Simulation summary

monoclinic Na₄H₂O₂BrCl (Pm, No. 6), -2% strain applied along the [010] axis | DFT-PBEsol | calculated band gap: 3.43 eV
monoclinic BaIn₂Te₂Se₂ (C2, No. 5) | DD-PBE0 | calculated band gap: 2.42 eV
monoclinic Sc₄PbGe₃ (Cm, No. 8) | DFT (LDA) | calculated band gap: 0.00 eV
IrRhZnAl (F-43m), -0.8% biaxial strain in the (110) plane | HSEsol+SOC | calculated band gap: 0.00 eV
orthorhombic LaRhGa (Amm2, No. 38) | DFT-HSE06 | calculated band gap: 0.00 eV
KBaTi2O6 (Fm-3m) | PBEsol+SOC | calculated band gap: 0.00 eV
rhombohedral BaPdCuGa (R3m, No. 160), +1.5% biaxial strain parallel to (0001) | DFT-HSE06 | calculated band gap: 0.00 eV
zinc-blende CdTe (F-43m), +4.5% uniaxial strain along [110] | DFT-HSE06 | calculated band gap: 1.36 eV [measured: unstrained CdTe (F-43m): band gap = 1.4 eV (298 K, direct)]
orthorhombic AlBAsSb (Pmm2, No. 25), +4.5% strain along [001], no Poisson relaxation | DFT (LDA) | calculated band gap: 0.00 eV
trigonal Ta₂ZrV₂N₅ (P3m1, No. 156), at the lattice parameters of Ta₂NbV₂N₅ | DFT-PBEsol | calculated band gap: 0.00 eV
monoclinic Cs₂OsO₂F₄ (C2/m, No. 12), -1.2% strain applied along the [001] axis | DD-r2SCANH | calculated band gap: 5.59 eV
rhombohedral NaGeCl₃ (R3c, No. 161) | mBEEF | calculated band gap: 4.59 eV